Computed values

crystal & symmetry & system & functional & remark & highest Γ-point phonon frequency [cm^-1] \\
\hline
RhCo3Ni2 & Amm2 & - & PBEsol & without LO-TO splitting & 299 \\
Al₆MnLa & P4/mmm & - & LDA & without LO-TO splitting & 412 \\
Al₄Fe & I4/m & - & r2SCAN & without LO-TO splitting & 417 \\
Sc₂Se₂S & R3m & - & rev-vdW-DF2 & without LO-TO splitting & 325 \\
TiCdTl₂S₄ & I4̄2m & - & PBEsol & without LO-TO splitting & 405 \\
Al₅N₃PSb & R3m & - & PET-OMAD-S (machine-learned potential) & without LO-TO splitting & 766 \\
Pb₇SiC₄ & P3m1 & - & PET-MAD-S 1.6 (machine-learned potential) & without LO-TO splitting & 1473 \\
high-pressure UO₃ & - & - & r2SCAN & without LO-TO splitting & 796 \\
Nb₂HfBaO₈ & P3̄m1 & - & PBEsol & without LO-TO splitting & 953 \\
Ti₂Al₂O₇ & C2/m & - & SevenNet-l3i5 (machine-learned potential) & without LO-TO splitting & 915 \\
AlB₄N₅ & I4̄ & - & PET-MAD-S 1.6 (machine-learned potential) & without LO-TO splitting & 1050 \\
Zr₆TiMn & P6̄m2 & - & MACE-MPA-0 (machine-learned potential) & without LO-TO splitting & 156 \\
Ru4Ni5 & I4/mmm & - & PBEsol & without LO-TO splitting & 276 \\
PbPdMgLi & F4̄3m & - & MACE-MPA-0 (machine-learned potential) & without LO-TO splitting & 286 \\
Ni₃Pd₂B₂ & C2/m & - & PET-OMat-S (machine-learned potential) & without LO-TO splitting & 537 \\
CuTiB & P3̄m1 & - & MACE-MPA-0 (machine-learned potential) & without LO-TO splitting & 771 \\
GaKSiS₄ & I4̄ & - & PBEsol & without LO-TO splitting & 504 \\
Sc₂NaSbO₆ & R3 & - & SevenNet-0 (machine-learned potential) & without LO-TO splitting & 653 \\
Y3Ni4Zn2 & C2/m & - & MACE-MPA-0 (machine-learned potential) & without LO-TO splitting & 187 \\
Ca2YSe3 & P-3m1 & - & PBEsol & without LO-TO splitting & 242 \\
Mn₃CrV₂ & R3̄m & - & HSE06 & without LO-TO splitting & 416 \\
AlGaIn₄Sb₆ & Cm & - & PET-MAD-S 1.6 (machine-learned potential) & without LO-TO splitting & 296 \\
VW2Se6 & P-31m & - & rVV10 & without LO-TO splitting & 302 \\
AgCu2Sn4 & R-3m & - & PBEsol & without LO-TO splitting & 179 \\
GaFeMnV & F4̄3m & - & PET-OMat-S (machine-learned potential) & without LO-TO splitting & 266 \\
Cu₂La₂S₅ & P4₂/m & - & MACE-MPA-0 (machine-learned potential) & without LO-TO splitting & 312 \\
AlRuKH₆ & P312 & - & MACE-MPA-0 (machine-learned potential) & without LO-TO splitting & 1836 \\
ZnLi₂SiS₂Te₂ & C2 & - & PET-MAD-S 1.6 (machine-learned potential) & without LO-TO splitting & 496 \\
PbSrPCl & Pmm2 & - & rVV10 & without LO-TO splitting & 265 \\
Ga₆PSb₅ & Pmmm & - & PBEsol & without LO-TO splitting & 148 \\
Ca₆Eu & R3̄ & - & PET-OMat-S (machine-learned potential) & without LO-TO splitting & 139 \\
Ga₂La & P6/mmm & +2% strain applied along the [11̄00] axis & PBEsol & without LO-TO splitting & 242 \\